DFT results

## bare Co(0001), surface Co atom (bonded to 9 Co, and to Br of the adsorbate; level with the adsorbate-free surface's top heavy atom; one of 8 alike) beside reacted SiBr4 (split into BrSi (on Co) and 3 × Br (on Co)), coverage 1.19 per nm²
r2SCAN ΔSCF on r2SCAN+rVV10 geometries results
remark: its lab check passed, but had no case like this; its calibration, in a metal, may not carry over; other products may be lower; about the mean of a spin-split line
Co 2p3/2 core-level binding energy (CLBE, Fermi-level reference, aligned to one measured peak): 778.27 eV

## CoSi$_2$(111) without adsorbates, its outer trilayer consisting of one Co plane between two Si planes, surface Co atom (bonded to 7 Si, and to I of the adsorbate; 0.5 Å below the adsorbate-free surface's top heavy atom; one of 3 alike) beside reacted SiI4 (split into I2Si (on Co and Si) and 2 × I (on Co and Si)), coverage 0.91 per nm²
PBEsol ΔSCF on r2SCAN+rVV10 geometries results
remark: its lab check passed, but had no case like this; its calibration, in a metal, may not carry over; other products may be lower
Co 2p3/2 core-level binding energy (CLBE, Fermi-level reference, aligned to one measured peak): 778.47 eV